Computed values

Compound, Symmetry, Case, Theory, Frequency at which the normalised accumulated lattice thermal conductivity for 100 nm crystallites reaches 50% [cm⁻¹], Frequency at which the normalised accumulated lattice thermal conductivity for 100 nm crystallites reaches 90% [cm⁻¹]
stannite copper zinc silicon sulfide, I-42m, 600 K, r2SCAN, 51, 85
LaSiP3, P21/c, 600 K, r2SCAN, 57, 165
PtS (platinum(II) sulfide), P42/m, 600 K, r2SCAN, 82, 138
Na8SnP4, Fd-3m, at 300 K, r2SCAN, 40, 143
K2ZnSi2O6, C2221, 300 K, r2SCAN, 75, 438
T′-phase neodymium cuprate, -, 600 K, r2SCAN, 113, 434
rocksalt barium telluride, -, 600 K, r²SCAN+rVV10, 56, 88
Ca3Mn2Si4O14, C2/c, 600 K, r²SCAN+U, 101, 532
double perovskite barium manganese tungstate, -, 300 K, r²SCAN+U, 93, 340
CeN, Fm-3m, at 300 K, r2SCAN, 105, 274
Zn2OS, I-42d, 300 K, r2SCAN, 71, 150
Cu3ZnCr8Se16, R3m, 600 K, r2SCAN, 55, 117
CrO(SeO4), P-1, 600 K, r2SCAN, 97, 477
PtCrSnO6, P42nm, 600 K, r2SCAN, 98, 206
NiRuSbO6, P-31c, 300 K, r²SCAN+U, 98, 254
WTeO6, R-3, 300 K, r2SCAN, 108, 208
ytterbium stannate pyrochlore, -, 600 K, r2SCAN, 55, 333
Mg2BN2Br, C2/c, 300 K, r2SCAN, 114, 356
cristobalite-like boron phosphate, -, 300 K, r2SCAN, 172, 347
LiSrGaN2, C2/m, 300 K, r2SCAN, 63, 181
MgZn2TeO6, C2/c, 600 K, r2SCAN, 69, 185
HoBi2O4I, P4/mmm, at 600 K, r2SCAN, 71, 321
Ca2SiO4 (dicalcium silicate), P21/c, 300 K, r2SCAN, 84, 239
SrGaAsO, P63mc, 300 K, r2SCAN, 86, 154